{"formula": "monoclinic ZrO2", "sg": "P21/c", "case": "La on Zr's site next to Mg on Zr's site", "xc": "HSE06", "remark": "the host may rearrange around La_Zr–Mg_Zr(-1)", "total magnetic moment in charge state -1 [μ_B]": 0}
{"formula": "olivine-type Ca2SiS4", "case": "Al_Si center", "xc": "r²SCAN with HSE06 band edges", "(0/−) charge transition level above the VBM [eV]": 0.93, "(0/−) charge transition level below the CBM [eV]": 3.33}
{"formula": "rhombohedral Se2 Sn1", "sg": "R-3m, rhombohedral", "case": "neutral Vac_Sn center, μ_Sn at the Sn-rich limit", "xc": "r²SCAN+rVV10", "remark": "ends as Se on Sn's site beside a vacancy of Se", "variation of the total magnetic moment [μ_B]": 0.0}
{"formula": "LaxY1−xScO3 (x = 0.125)", "sg": "Pnma, orthorhombic", "case": "random mixed crystal", "xc": "r²SCAN", "E_mix [meV atom⁻¹]": 5.4, "regular solution parameter Ω [eV per shared site]": 0.245, "calculated density [g/cm^3]": 5.04, "relative excess volume V^E/V_Vegard [%]": 0.1}
{"formula": "orthorhombic K2 P2 Pd1 (110) surface", "sg": "Cmcm, orthorhombic", "case": "terminated by K over P, from the bulk band edges", "xc": "HSE06", "ionization energy [eV]": 2.23}
{"formula": "M-YNbO4 (110) surface", "case": "terminated by YO over O, from the bulk band edges", "xc": "r²SCAN", "ionization energy [eV]": 5.66}
{"formula": "cubic Mg4 N12 P6 S1", "sg": "I-43m, cubic", "case": "H_i center, under the most favorable growth conditions for the defect", "xc": "r²SCAN with HSE06 band edges", "ΔEf(q = +1) with the Fermi energy at the VBM [eV]": -1.16, "ΔEf(q = 0) with the Fermi energy at the VBM [eV]": 3.10, "ΔEf(q = -1) with the Fermi energy at the VBM [eV]": 6.73}
{"formula": "triclinic Cu1 F1 Nb1 O3 (001) surface", "sg": "P-1, triclinic", "case": "terminated by O over F, from the bulk band edges", "xc": "HSE06", "ionization energy [eV]": 9.40}
{"formula": "cubic Mg3 Ni1 O4 (100) surface", "sg": "Pm-3m, cubic", "case": "terminated by MgNiO2 over Mg2O2, from the bulk band edges", "xc": "HSE06", "ionization energy [eV]": 5.97}
{"formula": "MgCdSi2P4", "sg": "I-4", "case": "In on Cd's site, in the growth that favours it most", "xc": "r²SCAN with HSE06 band edges", "ΔEf(q = +1) with the Fermi energy at the VBM [eV]": -1.18, "ΔEf(q = 0) with the Fermi energy at the VBM [eV]": 0.89}
{"formula": "orthorhombic Ag2 Se2 Sn1 Te1", "sg": "Cmc21, orthorhombic", "case": "Sn_Ag center", "xc": "r²SCAN+rVV10 with HSE06 band edges", "remark": "further charges may be stable", "(+/0) charge transition level above the VBM [eV]": 0.74, "(+/0) charge transition level below the CBM [eV]": 0.01}
{"formula": "triclinic H1 O8 P2 Rb1 Zn2", "sg": "P-1, triclinic", "case": "F_O center, most favourable growth environment for this defect, position 2i, (x, y, z) = (0.43, 0.7, 0.55)", "xc": "r²SCAN with HSE06 band edges", "formation energy for EF in the middle of the band gap [eV]": 1.14}